{"formula": "ordered AlP₀.₂₅As₀.₇₅", "sg": "R3m, No. 160", "case": "biaxially strained by +3% in the (0001) plane", "xc": "DFT (PBEsol)", "theoretical smallest direct gap [eV]": 1.416}